First-principles data

compound & case & functional & remark & core-level C 1s binding-energy shift (relative to C bonded to 3 H and C in gaseous Hacac, 1.49 Å from its heavy neighbour) [eV] \\
\hline
low-cristobalite SiO₂(101) with surface Si–CH₃ species at an areal density of 4.9 nm⁻² & C atom (in C5H8O2; bonded to 3 H and C; one of 2 alike) of reacted acetylacetone (enol) (turned into C6H11O2 (with CH3 from the slab, on Si)), coverage 0.61 × 10¹⁴ cm⁻² & PBEsol ΔSCF on r²SCAN+rVV10 geometries & not checked against measurements; other products may be lower & -1.75 \\